First-principles data

Au9Mg3Y2 (C222, no. 21); r2SCAN; real part ε1 of the complex permittivity for 633 nm light: -6.9; imaginary relative permittivity (2nk) at 633 nm: 19
Mo3WTe4S4 (P-6m2, no. 187); r²SCAN+rVV10; real part ε1 of the complex permittivity for 633 nm light: 16; imaginary relative permittivity (2nk) at 633 nm: 13